Calculated properties

At the r²SCAN level, vacancy-assisted Zn migration in RhAl (rhodium aluminide) in Pm-3m, no. 221 (on Rh's site, paired with a vacancy of Rh, rich limits set by the pure elements or spontaneous vacancies, ignoring other compounds) (remark: this method missed its lab check; an upper bound; diffusion in real samples may be far faster) shows an activation energy of diffusion with equilibrium vacancies (Rh-rich) of 5.24 eV and an activation energy of diffusion with equilibrium vacancies (Al-rich) of 3.46 eV. At the DD-r²SCAN level, the Se-Se pair (Se_{Si}–Se_{Si}) in c-elemental silicon (in its lowest form at each charge) shows a lowest principal value of the elastic dipole (positive if it expands the crystal) (charge 0) of 4.1 eV, a middle principal value of the elastic dipole (positive if it expands the crystal) (charge 0) of 4.1 eV and a highest principal value of the elastic dipole (positive if it expands the crystal) (charge 0) of 8.3 eV. At the DD-PBE0 on r²SCAN geometries level, an extra Zn atom in hydrogenated amorphous silicon, with 10% H (charge 0, mean over cells) (remark: not checked against measurements; a learned potential made the glass; a saddle is unconfirmed; a lower path may be missing; may be too low, as a lower state was found) shows a barrier to migrate 10 Å from its lowest site of 1.84 eV. According to binary-encounter-Bethe (BEB) theory on G0W0 levels//ωB97X-D3(BJ), gaseous Nb(OEt)3 (name: triethoxoniobium) (remark: not checked against measurements) has a total electron-impact ionization cross section at 8 eV of 1.23 Å², a total electron-impact ionization cross section at 10 eV of 2.07 Å², a total electron-impact ionization cross section at 12 eV of 3.29 Å², a total electron-impact ionization cross section at 15 eV of 6.10 Å², a total electron-impact ionization cross section at 20 eV of 12.2 Å² and a total electron-impact ionization cross section at 30 eV of 21.0 Å². At the PBEsol level, the band of the O-H stretch of weakly hydrogen-bonded OH bonded to Si (the 2nd highest in wavenumber of 3 such; one mode per cell) at the reacting site after the step O-H* + HfI4 → O-HfI3* + HI on α-cristobalite SiO2(101) with a single-silanol density of 4.9 nm⁻² (1.6 nm² cell) (remark: not checked against measurements; the product may have lower forms) shows an infrared intensity (per cell, field normal to the surface) of 250 km/mol. At the r²SCAN+rVV10 level, the band of the antisymmetric N-C stretch of CH3 bonded to N (mixed with the rock of CH3 bonded to N; one mode per cell) at the reacting site after the step SiMe3(NMe2) → SiMe3* + NMe2* on clean Ag(111) surface (1.2 nm² cell) (remark: the product may have lower forms) shows a mean length of the stretching bonds of 1.457 Å, a Cartesian force constant between the bond's two atoms (along the bond) of 19.0 eV/Å² and a share of the named motion in the band of 72 %. At the r²SCAN level, an O atom (neighbours Ga at 1.82 Å (which has 4 O), In at 2.07 Å (5 O), In at 2.09 Å (6 O)) in non-crystalline In-Ga oxide of metal composition In:Ga = 1:1 (defect-free, quenched sample 7) (remark: not checked against measurements; a learned potential made the glass) shows an initial-state O 1s binding-energy shift (relative to its element's mean in the defect-free film) of -0.03 eV. At the PBEsol ΔSCF on r²SCAN+rVV10 geometries level, an I atom (bonded to 3 La of the surface) of reacted SiH2I2 (split into H2ISi (on La and O) and I (on La)) on bare hexagonal La2O3(0001) (coverage 0.83 per nm²) (remark: its lab check passed, but had no case like this; other products may be lower; a little less sure, as it converged slowly) shows a core-level I 3d5/2 binding energy (from the vacuum level of the adsorbate-free surface, calibrated to one measured line) of 623.52 eV. At the PBEsol ΔSCF on r²SCAN+rVV10 geometries level, a C atom (in C5H4F3O2, which has no bond to the surface; bonded to O and 2 C; one of 2 alike) of reacted trifluoroacetylacetone (enol) (split into C5H4F3O2 (with no bond to the surface) and H (on N)) on Si3N4(0001) (β phase, NH2: 6.0 nm⁻², NH: 6.0 nm⁻²) (coverage 0.67 per nm²) (remark: its lab check passed, but had no case like this; other products may be lower) shows a core-level C 1s binding energy (from the vacuum level of the adsorbate-free surface, calibrated to one measured line) of 290.78 eV. At the optB86b-vdW level, a bilayer of BiTeBr (Te-Bi-Br from the bottom) in AbC CaB stacking (sites lettered from the bottom, anions in capitals) (remark: not checked against measurements) shows an electrostatic potential step (vacuum above minus below) of -1537.2 mV. According to RPBE, O grain boundary diffusion along the Σ9 (114)[1-10] symmetric tilt boundary in fcc Ir (remark: the same calculation in r2SCAN missed its lab check) has an activation energy including any defect formation (along [1-10]) of 0.67 eV, an activation energy including any defect formation (along [22-1]) of 2.72 eV, an activation energy in the easiest direction minus the bulk's of -1.96 eV and an activation energy in the easiest direction minus the bulk's, plus the segregation energy of -3.33 eV. According to r²SCAN-D4/SMD//B3LYP-D4, the Ti–O scission reaction between HCl and a water-solvated titanium silicate cluster (Ti(OH)3-OSi(OH)3) (3 further explicit waters, etchant at 1 mol/L, its parts already together, a path on which the metal first binds the new group) (remark: this method missed its lab check; includes the metal's uptake of water; the metal may hold too few waters; forms with a further bridge, which can be much lower, were left out) has a Gibbs energy of the reactant complex relative to the separated reactants (25 °C) of -32.1 kJ/mol, a Gibbs energy of the second transition state relative to the separated reactants (H transfer, 25 °C) of 6.5 kJ/mol, a Gibbs energy of the second intermediate relative to the separated reactants (with the bond whole and a new group other than water on the metal, 25 °C) of 4.7 kJ/mol and a Gibbs energy of the product complex relative to the separated reactants (25 °C) of -2.6 kJ/mol. At the r²SCAN level, B at the Σ5 (001) twist grain boundary in fcc Cu (most stable site, one solute atom per 0.64 nm²) shows a shortest B-Cu distance from the solute of 2.04 Å, a Bader charge of the B solute of -0.37 e and a Voronoi volume of the B solute of 8.0 Å³. At the r²SCAN-D4/SMD//B3LYP-D4 level, the In–O scission reaction between H3PO4 and a water-solvated indium silicate cluster (In(OH)2(H2O)-OSi(OH)3) (3 further explicit waters, etchant at 1 mol/L, a path on which the metal first binds the new group) (remark: this method missed its lab check; includes the metal's uptake of water; the metal may hold too few waters; forms with a further bridge, which can be much lower, were left out) shows a Gibbs energy of the product complex relative to the separated reactants (25 °C) of -86.9 kJ/mol. According to HSE06, Fe on Hf's site in free-standing monolayer 1T-HfSe2 (remark: such sites, shapes and spins missed their lab check) has a net spin moment (charge -1) of 5 μB, a distance from the Fe atom to its nearest neighbour, Se (charge -1) of 2.63 Å, a Bader charge of the Fe atom (charge -1) of 1.25 e, a net spin moment (charge -2) of 4 μB, a distance from the Fe atom to its nearest neighbour, Se (charge -2) of 2.67 Å and a Bader charge of the Fe atom (charge -2) of 1.07 e. According to HSE06 on r²SCAN geometries, a Zn atom (bonded to 4 O; 3.61 Å from the defect) at an O vacancy holding one H (charge -1; as H on metal; the missing O was bonded to 1 Ga and 3 Zn; nearest metals Ga at 1.8 Å, Zn at 2.0 Å, Zn at 2.0 Å, Zn at 2.6 Å and In at 3.3 Å) in amorphous multicomponent oxide with In, Ga and Zn cations in a mole ratio of 1:3:6 (remark: such values missed their lab check; a learned potential made the glass; it may ionize in a larger cell; metals trap two of the electrons, and in HSE06 such forms are almost never as stable as charge +1) has a quadrupole coupling C_Q of ⁶⁷Zn of 22.8 MHz. According to HSE06-D3(BJ)//r²SCAN+rVV10, the ligand transfer O* + CCl4 → O-CCl3* + Cl*, which hands Cl to a top Y atom (originally bonded to 5 O) on bare bixbyite Y2O3(111) (1.94 nm² cell) (remark: not checked against measurements) has an adsorption energy before reaction (negative if bound) of -1.03 eV. According to DD-PBE0 on HSE06 geometries, the vacancy-W pair (V_{Zn}–W_{In}) in InGaZnO4 (indium gallium zinc oxide) in P2/m, no. 10 (Ga and Zn ordered in rows, charge 0, spin 1/2, on the In site with 6 O at a mean 2.19 Å, about C1 symmetry, nucleus: In with 6 O at 2.15 to 2.22 Å, 3.32 Å from the atom with the most spin) (remark: sensitive to the k-mesh) has a quadrupole coupling eQVzz/h of ¹¹⁵In of 165 MHz and a net spin on the atom (in its Voronoi cell) of 0.007 electrons. According to HSE06, a substitutional Sr impurity at the Ga site (Sr_{Ga}) in β-gallium sesquioxide in C2/m, no. 12 (charge 0, spin 1/2, on the Ga site with 6 O at a mean 2.00 Å, about C1 symmetry, nucleus: Ga with 6 O at 1.93 to 2.09 Å, 2.09 Å from the atom with the most spin) (remark: a lower, rearranged state exists; the isotropic part lacks core polarization) has an isotropic ⁶⁹Ga hyperfine coupling a of -32.3 MHz and an axial ⁶⁹Ga hyperfine coupling b (A∥ = a + 2b) of 0.49 MHz. At the PBEsol on HSE06 geometries level, an O vacancy (charge -2; 3.5 Å into the monoclinic HfO2 from the interface; nearest its centre are Hf at 1.8 Å, Hf at 1.9 Å and Hf at 2.0 Å) in a stack of m-HfO2(001)/a-SiO2 heterostructure (remark: atoms' shifts narrowly missed their lab check; one small model of the interface) shows an initial-state Hf 4f binding-energy shift caused by the defect (one atom 1.8 Å from the defect's centre) of -0.82 eV, an initial-state Hf 4f binding-energy shift caused by the defect (one atom 1.9 Å from the defect's centre) of -0.40 eV, an initial-state Hf 4f binding-energy shift caused by the defect (one atom 2.0 Å from the defect's centre) of -1.10 eV, an initial-state O 1s binding-energy shift caused by the defect (one atom 2.6 Å from the defect's centre, the lower in value of 2 sorts there) of -0.42 eV, an initial-state O 1s binding-energy shift caused by the defect (one atom 2.6 Å from the defect's centre, the higher in value of 2 sorts there) of -0.14 eV and an initial-state O 1s binding-energy shift caused by the defect (one atom 2.7 Å from the defect's centre) of -0.26 eV. At the HSE06 level, a near-interface V_Si in the HfO2/SiO2/Si(001) gate stack (4.4 Å into the Si from interface 1, the upper (001) face of Si against SiO2, at a site bonded to 4 Si, Fermi level at the VBM of Si, against Si) (remark: one site in one model; a nearby site is lower; a lower state of another sort isn't counted; not checked against measurements) shows a formation energy (charge +1) of 4.00 eV and a formation energy (charge -1) of 4.70 eV. At the rev-vdW-DF2 level, SiH2Cl2 adsorbed on Si-terminated IrSi(011) (axes b < a < c) precovered with 2.5 CH2CHCH2 per nm² (1.57 nm² cell) shows a Cl-Si bond length within the adsorbate of 2.06 Å and a longest Si-H bond length within the adsorbate of 1.49 Å. According to LAK on r²SCAN geometries, an In atom (neighbours O at 2.07, 2.08, 2.10 and 2.13 Å; nearest metal Zn at 3.12 Å; 2.37 Å from the defect) at an O vacancy with one H 2.4 Å away (charge 0; as H on metal; the missing O was bonded to 2 In and 1 Zn; the metals nearest to the vacant site are In at 1.8 Å, Zn at 1.8 Å, In at 2.4 Å, In at 3.1 Å and Zn at 3.7 Å) in amorphous In-Zn oxide (In:Zn = 1:2) (remark: a learned potential made the glass; this form is never the stable one in HSE06) has a net s spin on the atom (in its PAW sphere) of 0.001 electrons, a net p spin on the atom (in its PAW sphere) of -0.001 electrons and a net d spin on the atom (in its PAW sphere) of 0.002 electrons. At the r²SCAN level, F in an interstitial position at the (011) twin GB of C54 TiSi2 (one solute atom per 1.13 nm², with a the shortest axis and c the longest) (remark: not checked against measurements; the fracture surfaces are metastable; may depend strongly on the coverage) shows a Rice-Wang change in the work of separation per solute atom (negative if embrittling) (solute left where the cleavage finds it) of -3.66 eV, a change in the work of separation per area (solute left where the cleavage finds it) of -0.52 J/m² and a free-surface segregation energy from an interstitial site in bulk TiSi2 (negative if bound) (solute left where the cleavage finds it) of -4.77 eV. At the r²SCAN+rVV10 level, a ferroelectric o-phase (Pca21) HfO2 (001) layer between two grounded Ti-terminated TiN (111) contacts (8 cation planes thick, rock-salt TiN strained to fit the film, abrupt single-domain model, polarization counted from cubic fluorite, polarized from bottom to top, with one O moved from the film's outermost layer into the electrode at the top interface, one per 79 Å², neutral cell, planes counted from the interface that the polarization points away from) (remark: not checked against measurements; an electrode reconstructed; the defect may be spread over several sites) shows a density of states at the Fermi level in cation plane 7 of 0.027 per eV per cation and a density of states at the Fermi level in cation plane 8 of 0.31 per eV per cation. At the r²SCAN level, Mn migration by the vacancy mechanism in TaN in P-6m2 (on N's site, paired with a vacancy of N, rich limits set by the pure elements or spontaneous vacancies, ignoring other compounds) (remark: this method missed its lab check; diffusion in real samples may be far faster) shows an activation energy of diffusion with equilibrium vacancies (Ta-rich) of 5.82 eV and an activation energy of diffusion with equilibrium vacancies (N-rich) of 8.47 eV. According to collision-limit rate theory on CCSD(T)//ωB97X-D3(BJ), the gas-phase ligand exchange Ti(N(CH3)2)2Cl2 + AlCl3 → Ti(N(CH3)2)Cl3 + Al(N(CH3)2)Cl2 (remark: not checked against measurements; no saddle was found, and the real rate may be far lower; the pair may be trapped as a complex) has a log10 of an upper bound on the rate constant in cm³ molecule⁻¹ s⁻¹ (100 °C, high-pressure limit) of -10.7, a log10 of an upper bound on the rate constant in cm³ molecule⁻¹ s⁻¹ (200 °C, high-pressure limit) of -10.4, a log10 of an upper bound on the rate constant in cm³ molecule⁻¹ s⁻¹ (300 °C, high-pressure limit) of -10.2 and a log10 of an upper bound on the rate constant in cm³ molecule⁻¹ s⁻¹ (400 °C, high-pressure limit) of -10.1. At the r²SCAN+rVV10 level, Ga/P-substituted TiO2 with the α-PbO2 crystal structure (1 Ti-site Ga and 1 Ti-site P per 16 f.u.) (lowest arrangement found, stress-free, space group P1) (remark: not checked against measurements; the α-PbO2-type cell's phonons weren't tested) shows a shortest lattice constant of 4.506 Å, a middle lattice constant of 4.843 Å, a longest lattice constant of 5.462 Å, a volume per formula unit of 29.80 Å³ and a largest displacement from an ideal site of 0.29 Å. According to r²SCAN, an O3≡Si• dangling bond near the SiO2/Si(001) interface (3.1 Å into the amorphous SiO2 from interface 1, total charge 0, reaction: Si• + HF → Si-F + H) (remark: one path at one site in one model; not checked against measurements) has a forward barrier of 0.85 eV. According to r²SCAN + Kubo-Greenwood on PBEsol geometries, amorphous Ta60Al15N25 (melt-quenched, atoms at rest) (remark: this method missed its lab check on glasses; a learned potential made the glass) has a residual resistivity of 216 μΩ cm. According to rev-vdW-DF2, the reaction Al(CH3CH(CH2)CH3)2(Cp)* → Al(CH3CH(CH2)CH3)2* + (Cp)* on Al/Cu-terminated η2-CuAl(001) (axes b < c < a) (remark: this method missed its lab check; an adsorbate's ring lies on the surface, and has nearly left its metal) has an activation barrier from the adsorbed reactant of 0.29 eV. At the r²SCAN level, a substitutional Rh impurity at the C site (Rh_{C}) in V2AlC (vanadium aluminium carbide) in P6_3/mmc, no. 194 shows a magnetic moment of Rh of 0 μB, a relaxation volume of 19.4 Å³, a shortest Rh-V distance of 2.19 Å and a shortest Rh-Al distance of 2.68 Å.